Simulation summary

## isolated Mn adatom on graphene under 1.5% biaxial tensile strain
r2SCAN+rVV10 results
d_TS(ad–C), shortest, lowest-barrier hop: 2.29 Å
height h at the TS of the most favorable hop, above the top atom of the clean surface: 2.16 Å
net Bader charge at the saddle point of the lowest-energy hopping path: 0.65 e
abs(m_s) of the adatom from Hirshfeld partitioning, saddle point of the lowest-barrier hop: 5.51 Bohr magnetons

## C3H6NO2⁻ binding to [In(H2O)6]³⁺ in water (giving [In(C3H7NO2)(OH)(H2O)4]²⁺ + H2O), ligand, in any protonation state: L-alaninate
ωB97M-V/SMD//B3LYP-D4 with 12 explicit outer waters plus a DLPNO-CCSD(T) correction found without them results
remark: the same calculation in ωB97M-V/SMD missed its lab check; the method's mean absolute error on like measurements is 2.3 log units; a structure keeps a stray imaginary mode
log10 K_assoc at T = 25 °C: 10.8

## monoclinic ZrO2 (space group P21/c), Ga on Zr's site next to Ga on Zr's site, charge -2
r2SCAN results
remark: such values missed their lab check
O 1s binding energy shift relative to defect-free bulk in the initial-state approximation (single atom 1.1 Å from the defect centre): -0.69 eV
initial-state O 1s BE shift vs. pristine bulk (one atom at 2.1 Å from the defect center, lower-valued of 2 distinct environments there): -0.44 eV
O 1s BE(defective) − BE(pristine), initial state only, single atom, higher-valued of 2 kinds of site at 2.1 Å from the defect centre: -0.37 eV
O 1s binding energy shift relative to defect-free bulk in the initial-state approximation (single atom 2.4 Å from the defect centre): -0.47 eV
O 1s binding energy shift relative to defect-free bulk in the initial-state approximation (single atom 2.7 Å from the defect centre): -0.39 eV
initial-state O 1s BE shift vs. pristine bulk (one atom at 2.9 Å from the defect center, lower-valued of 2 distinct environments there): -0.51 eV

## MgO, Rh atom occupying a Mg lattice site (Rh_{Mg}), charge -1, spin 1, about Oh symmetry, nucleus: Rh with 6 O at 2.28 Å, part of the defect and with the most spin
DD-PBE0 on HSE06 geometries results
remark: transition-metal guests' couplings missed their lab check; the orbital term is left out, and may be large
isotropic ¹⁰³Rh hyperfine coupling a: 79.3 MHz
anisotropic ¹⁰³Rh hyperfine constant b (A∥ = a + 2b): 0.00 MHz

## chlorine-passivated Si0.5Ge0.5(100)-2×1 surface with a single Cl bonded to every dimer atom, etch step (*Ge)SiCl3 + H(g) → *Ge• + SiHCl3(g) (H• breaking the last Si-Ge back bond, from the Si side; once the site has reacted with 2 Cl2), at a site with one Si that starts bonded to Cl at 2.07, Cl at 2.07, Cl at 2.08, Cl at 2.69 and Ge at 2.55 Å, whose 2.55 Å bond breaks, 1.22 nm² cell
HSE06-D3(BJ)//r2SCAN+rVV10 results
remark: not checked against measurements; includes the strain of a crowded layer; may include the relief of strain in an etched pit; one random arrangement of the alloy; other bonds change too
ΣE(isolated products) − ΣE(isolated reactants): -3.39 eV

## substitutional point defect Ru_B in an unsupported h-BN monolayer
HSE06 results
remark: such sites, shapes and spins missed their lab check
μ_spin, net, at charge -1: 0.0 Bohr magnetons
separation between the Ru atom and its closest neighbour, N, for q = -1: 1.93 Å
Bader charge on Ru (q = -1): 0.75 e

## In-Ga-Zn oxide (amorphous, 1:1:2 metal atomic ratio), O atom (bonded to 2 In and 2 Zn; 3.31 Å from the defect) at interstitial H (charge -1; as a hydroxyl; nearest metals Zn at 2.5 Å, Zn at 2.5 Å, Zn at 2.7 Å, Ga at 2.8 Å and In at 3.1 Å)
LAK on r2SCAN geometries results
remark: such values missed their lab check; a learned potential made the glass; it may ionize in a larger cell; metals trap two of the electrons, and in HSE06 such forms are almost never as stable as charge +1; includes a lasting rearrangement of the glass
C_Q(¹⁷O): 3.36 MHz

## monoclinic HfO2 (space group P21/c), La on Hf's site next to interstitial F, charge -2
r2SCAN results
QTAIM charge of a single O atom 4.0 Å away from the defect centre: -1.27 e

## GaSb (space group F-43m), interstitial Zn at the Sb core of the 90° Shockley partial, Burgers vector 1/6⟨112⟩, line along ⟨110⟩, glide plane (111), core structure: glide set, with the double-period reconstruction, one defect per 17.3 Å of line
r2SCAN results
d_min(Zn–X) in bulk, X = any neighboring atom, charge state 0: 2.57 Å
Löwdin charge of Zn in the bulk, charge state 0: 1.18 e
V_rel in bulk (charge state 0): 15.6 Å³

## reaction Rh(CH2CHCHCH2)(Cp)* → Rh(CH2CHCHCH2)* + (Cp)* on Rh(111) precovered with 7.6 CO per nm², surface cell area 1.57 nm²
optB88-vdW//rev-vdW-DF2 results
remark: the same calculation in rev-vdW-DF2 missed its lab check on clean surfaces' barriers; the top lies below the separated reactants or products
apparent activation barrier, referenced to the gas-phase reactant: -2.48 eV
E_TS(covered) − E_TS(clean), both relative to the gas phase: 0.34 eV

## planar-constrained hexagonal h-AlN with 16.7% of the cations replaced by Mg and 16.7% by Zr, in-plane cell vectors of the wurtzite phase's (0001) plane scaled by +3% biaxial strain, one special quasi-random Al32Mg8Zr8N48 cell
r2SCAN+rVV10 results
effective coordination number of Al: 4.1
average first-shell bond length of Al: 1.922 Å
effective coordination number of Mg: 4.5
average first-shell bond length of Mg: 2.067 Å
effective coordination number of Zr: 4.6
average first-shell bond length of Zr: 2.080 Å

## In-Ga-Zn oxide (amorphous, 1:1:4 metal atomic ratio), Zn atom (bonded to 4 O; 3.93 Å from the defect) at an O vacancy with one H 4.2 Å away (charge -1; as H on metal; the missing O was bonded to 4 Zn; the metals nearest to the vacant site are Zn at 1.5 Å, Zn at 1.7 Å, In at 2.1 Å, Zn at 2.7 Å and Zn at 3.3 Å)
HSE06 on r2SCAN geometries results
remark: such values missed their lab check; a learned potential made the glass; it may ionize in a larger cell; metals trap two of the electrons, and in HSE06 such forms are almost never as stable as charge +1
⁶⁷Zn NQCC (C_Q): 16.9 MHz

## Zr3Al (space group Pm-3m), interstitial O next to a vacancy of Zr
r2SCAN results
defect relaxation volume (216-site supercell): -3.8 Å³
d_min(defect–Zr): 2.19 Å
O defect to vacant-site-center distance: 2.09 Å

## Al(CH3)ClF* → Al(CH3)Cl* + F* on the Al-terminated D0₂₃ ZrAl3(110) surface
rev-vdW-DF2 results
remark: this method missed its lab check
E_TS − E_IS, with the adsorbed reactant as initial state: 0.48 eV
apparent activation barrier, referenced to the gas-phase reactant: -1.51 eV

## wurtzite AlN (space group P63mc), Sc on Al's site next to Si on Al's site, charge -1, atom: Sc with 4 N at 2.05 to 2.16 Å and 1 Si at 2.59 Å, part of the defect
PBEsol ΔSCF on r2SCAN geometries results
remark: such values missed their lab check, which had only other elements
Sc 2p core-level shift with respect to Sc_Al in the 0 charge state: -1.53 eV

## transition state for gas-phase ligand exchange between RhF6 and Zn(C2H5)2 to give Rh(C2H5)F5 and Zn(C2H5)F, quartet path, step 1 of 2
ωB97X-D3(BJ) results
Zn-F bond distance (bond that forms during the reaction): 1.82 Å
MBO(Zn–F) for the bond formed during the reaction: 0.76

## amorphous In-Ga-Zn oxide (In:Ga:Zn = 3:2:1), In atom (bonded to 6 O; 3.28 Å from the defect) at an O vacancy holding two H (charge +2; as one H on metal and a hydroxyl; the missing O was bonded to 2 In and 2 Ga; nearest metals Ga at 1.7 Å, In at 2.3 Å, In at 2.4 Å, Ga at 2.6 Å and In at 3.5 Å)
HSE06 on r2SCAN geometries results
remark: such values missed their lab check, which had only other elements; a learned potential made the glass
quadrupole coupling constant C_Q of ¹¹⁵In: 225 MHz

## gas-phase formation of GeCl2F2 and HCl from GeCl3F and HF by protonolysis
transition-state theory with Eckart tunneling on PW6B95-D3(BJ)//ωB97X-D3(BJ) results
remark: the same calculation in ωB97M-V missed its lab check on rates
decadic logarithm of the reaction rate constant in cm³ per molecule per second at 100 °C in the high-pressure limit: -27.4
decadic logarithm of the reaction rate constant in cm³ per molecule per second at 200 °C in the high-pressure limit: -24.4
decadic logarithm of the reaction rate constant in cm³ per molecule per second at 300 °C in the high-pressure limit: -22.5
decadic logarithm of the reaction rate constant in cm³ per molecule per second at 400 °C in the high-pressure limit: -21.1

## the gas-phase dissociative electron attachment e⁻ + Co(CO)(NO)(N2) → Co(CO)(N2) + NO⁻
CCSD(T)//ωB97X-D3(BJ) results
remark: not checked against measurements; some of this molecule's thresholds have a large triples correction
thermochemical threshold at 0 K: 1.59 eV

## aqueous oxidation of the Si-P bond of SiH2(OH)-PH2 (a cluster model of phosphorus-doped silicon) by peracetic acid with HF, 3 additional explicit water molecules, 1 M preassociated etchant, stepwise oxidation
PBE0-D3(BJ)/SMD//B3LYP-D4 results
remark: this method missed its lab check; in ωB97M-V/SMD it lies below a neighboring minimum, so is no barrier from that side
Gibbs energy of activation for TS1 measured from the separated reactants (Si-O formation and H transfer, 25 °C): 51.0 kJ/mol

## 4H-SiC (space group P63mc), Cl atom occupying a C lattice site next to a vanadium atom occupying a Si lattice site, 4H polytype, charge +3, spin 1/2, on the quasi-cubic site of C and the quasi-cubic site of Si, about Cs symmetry, nucleus: C with 3 Si at 1.87 to 1.92 Å and 1 V at 1.88 Å, 1.88 Å from the atom with the most spin
r2SCAN on HSE06 geometries results
Voronoi atomic spin population ρ: -0.047 electrons

## a-Ga-Zn-O (cation ratio Ga:Zn = 2:1), O atom (bonded to 2 Ga and 1 Zn; 3.33 Å from the defect) at interstitial H (charge +1; as a hydroxyl; nearest metals Ga at 2.3 Å, Ga at 2.6 Å, Ga at 2.7 Å, Ga at 3.1 Å and Ga at 3.3 Å)
r2SCAN results
remark: such values missed their lab check; a learned potential made the glass; includes a lasting rearrangement of the glass
C_Q(¹⁷O): 5.97 MHz
η_Q: 0.38

## gaseous Fe(C15H19)2 (C15H19 has SMILES CC(C)c1c[c-](C(C)C)c2ccccc12), from the crystal with space group P21/c, 4 formula units per primitive cell
rev-vdW-DF2 results
dipole moment: 0.46 D
mean Fe-C bond length: 2.065 Å

## polar orthorhombic (Pca21) HfO2 with Er on 6.25% of the cation sites and compensating vacancies on 1.56% of the O sites, (001) film at -2% biaxial strain, one quasi-random Hf30Er2O63 cell, uniform polarization reversal with oxygen crossing the cation planes, through Pbcm
HSE06 on r2SCAN+rVV10 geometries results
remark: not checked against measurements
barrier height for polarization switching: 163.8 meV per formula unit

## shorted parallel-plate capacitor made of (0001)-oriented WZ Zn0.67Mg0.33O and (001)-oriented, aluminum-terminated RhAl electrodes, 8 cation planes thick, ordered alloy with zigzag chains of the rarer cation, CsCl-type RhAl strained to fit the film, single domain, planes counted from the interface that the polarization points away from
r2SCAN+rVV10 results
remark: not checked against measurements; the electrode is strained by up to 5.8%; an interface reacted
LDOS at E_F (cation plane 7): 0.0075 per eV per cation
LDOS at E_F (cation plane 8): 0.042 per eV per cation

## a-In-Ga-O (cation ratio In:Ga = 1:5), O atom (bonded to 3 Ga; 3.73 Å from the defect) at an O vacancy with one H 2.2 Å away (charge -1; as H on metal; the missing O was bonded to 3 Ga; the metals nearest to the vacant site are Ga at 1.5 Å, Ga at 1.6 Å, Ga at 2.2 Å, In at 3.2 Å and Ga at 3.4 Å)
r2SCAN results
remark: not checked against measurements; a learned potential made the glass; metals trap two of the electrons, and in HSE06 such forms are almost never as stable as charge +1; without the cell's charged background, about 0.2 eV higher per unit of positive charge; with the core hole its sign may differ
initial-state contribution to the O 1s binding energy shift from the average over O atoms in the defect-free film: -0.71 eV
O 1s BE shift (initial state only, same atom, defective minus pristine): -0.15 eV

## amorphous In-Ga-Zn oxide (In:Ga:Zn = 5:1:3), O atom (neighbours Ga at 1.88 Å (which has 4 O), Zn at 1.89 Å (3 O), Zn at 1.93 Å (4 O); 2.51 Å from the defect) at an O vacancy holding one H (charge -1; as H on metal; the missing O was bonded to 2 In and 2 Zn; nearest metals In at 1.7 Å, In at 2.0 Å, Zn at 2.3 Å, Zn at 2.9 Å and Ga at 3.6 Å)
LAK ΔSCF on r2SCAN geometries results
remark: not checked against measurements; a learned potential made the glass; it may ionize in a larger cell; metals trap two of the electrons, and in HSE06 such forms are almost never as stable as charge +1; without the cell's charged background, about 0.2 eV higher per unit of positive charge
ΔBE(O 1s) relative to the O mean in the defect-free film: -0.24 eV

## hydrogen interstitial (H_i) in amorphous Ga-Zn oxide with Ga:Zn = 5:1, site with 1 Ga neighbours, averaged over 3 sites
HSE06 results
remark: a learned potential made the glass; not checked against measurements
E_a,min of the single hop from H on metal to hydroxyl, q = -1: 1.44 eV

## gas-phase ligand-exchange reaction CrO2Cl2 + SiH2Cl2 → CrH(O)2Cl + SiHCl3
transition-state theory with Eckart tunneling on r2SCAN-D4//ωB97X-D3(BJ) results
remark: not checked against measurements
decadic logarithm of the reaction rate constant in cm³ per molecule per second at 100 °C in the high-pressure limit: -28.8
decadic logarithm of the reaction rate constant in cm³ per molecule per second at 200 °C in the high-pressure limit: -25.9
decadic logarithm of the reaction rate constant in cm³ per molecule per second at 300 °C in the high-pressure limit: -24.0
decadic logarithm of the reaction rate constant in cm³ per molecule per second at 400 °C in the high-pressure limit: -22.6

## initially bare α-MoO3(010), after replacing 3.1 O per nm² by S, 1.29 nm² surface cell
HSE06//r2SCAN+rVV10 results
remark: the slab may be too thin
VBM of the upper half of the slab vs. vacuum: -8.24 eV
vacuum-referenced CBM projected on the upper half of the slab: -5.58 eV

## Si dangling bond back-bonded to three N atoms near the interface of Si3N4 on the polar faces of Al0.25Ga0.75N, 1.0 Å into the amorphous Si3N4 from interface 2, the N face, (000-1), of Al0.25Ga0.75N against Si3N4, total charge 0, reaction: Si-H + NH3 → Si-NH2 + H2
HSE06 results
remark: one path at one site in one model; not checked against measurements
ΔE_IS relative to a lone neutral passivated DB and NH3 gas: 0.48 eV
transition state (TS) energy with the non-interacting neutral passivated defect and NH3 gas molecule as the reference: 2.56 eV
final-state energy relative to the isolated neutral passivated site and gas-phase NH3: 1.29 eV

## Al(C2H5)(acac) adsorbed on Al-terminated NiAl(100), acac: acetylacetonate
rev-vdW-DF2 results
shortest C-Al distance (adsorbate C, surface Al): 2.07 Å
shortest O-Al distance (adsorbate O, surface Al): 1.82 Å
longest Al-C bond length in the adsorbate: 2.48 Å
longest intra-adsorbate C-C bond length: 1.54 Å
intra-adsorbate Al–O bond length: 1.85 Å
intra-adsorbate C–O bond length: 1.59 Å